Computed values

the sodium niobium fluoride Na$_2$NbF$_6$ (space group P-31m, No. 162) was studied in r²SCAN, where its bulk modulus K equals 48 GPa. Within r²SCAN+rVV10, AlBeCuHgTe$_5$Zn(101) (space group C2, No. 5) is found to have an IP of 5.18 eV. the lanthanum copper manganese oxide La$_{24}$Cu$_7$MnO$_{48}$ (space group C2/m, No. 12) was studied in r²SCAN+U, where its modulus of rigidity equals 53 GPa and its Young's modulus E equals 140 GPa. Within r²SCAN+rVV10, Ge$_4$HfSc$_2$Se$_9$(010) (space group P-1, No. 2) is found to have a surface formation energy of 0.33 J/m².